First-principles data

## CdMg2O3 (space group P-3m1, No. 164), temperature: 300
Boltzmann equation in the hybrid HSE06 results
mean lattice thermal conductivity at 300 K by the Boltzmann equation in HSE06: 9.59 W/(m K)
lattice thermal conductivity in its worst direction at 300 K by the Boltzmann equation in HSE06: 7.20 W/(m K)
ratio of the best direction's lattice thermal conductivity to the worst's at 300 K by the Boltzmann equation in HSE06: 1.50
mean width of the phonons, as a share of their frequency, at 300 K by the Boltzmann equation in HSE06: 2.05 %
share of the lattice thermal conductivity that is tunnelling between modes at 300 K by the Boltzmann equation in HSE06: 4.30 %

## paramelaconite (Cu4O3)
r²SCAN+U results
shear modulus: 21 GPa
Young's modulus: 61 GPa

## KGaO2 (space group Pbca), temperature: 300
Boltzmann equation in PET-MAD, on a structure that the potential relaxed and DFT didn't results
mean lattice thermal conductivity at 300 K by the Boltzmann equation in a learned potential: 1.24 W/(m K)
mean lattice thermal conductivity with one isotope of each element at 300 K by the Boltzmann equation in a learned potential: 1.24 W/(m K)
mean width of the phonons, as a share of their frequency, at 300 K by the Boltzmann equation in a learned potential: 6.18 %
share of the heat-carrying phonons' scattering that is by four-phonon collisions at 300 K by the Boltzmann equation in a learned potential: 20.4 %
free path beyond which half of the heat is carried at 300 K by the Boltzmann equation in a learned potential: 4.3 nm

## Nb4Sr3O8Te (space group P21/m, No. 11)
DFT (r2SCAN) results
volume: 15.7 Å³ per atom